Computed values

* HoKTe2 (space group R-3m, #166): r²SCAN+rVV10 energy of the cheapest swap of two unlike atoms 2.48 eV
* BiScS3 (space group P21/m): r²SCAN+rVV10 calculated band gap 1.41 eV
* OsZr8Y7N16 (space group P-1, #2): r2SCAN density 7.12 g/cm³, cohesive energy 6.75 eV/atom, states at Fermi level 0.312 per eV per atom
* Sn12Ag3Hf20Li (space group P-31m, #162): r2SCAN volume 20.9 Å³/atom
* SmNi2Sb2 (space group P4/nmm): r2SCAN (remark: 4f levels left out) calculated band gap 0.00 eV
* GaPtZr (space group Pnma, #62), (112) face: r2SCAN surface energy 1.73 J/m2
* LuAl7Si16O48 (space group P1, #1): r²SCAN+rVV10 bulk modulus 62 GPa
* II-Nb2Ni4O9, (010) face, slab: large: r2SCAN adsorption energy of F by r2SCAN -0.899 eV
* PbLa4Sb2 (space group I-42d, #122), (321) face: r²SCAN+rVV10 surface energy 1.01 J/m2
* Co5Ba5O14 (space group P-3m1, #164): r²SCAN+rVV10 bulk modulus 121 GPa
* Ta5W3 (space group P4/mmm), (104) surface: r2SCAN surface energy 2.93 J/m2
* Mg5NbRh6 (space group P-3m1): r2SCAN energy of formation -0.57 eV/atom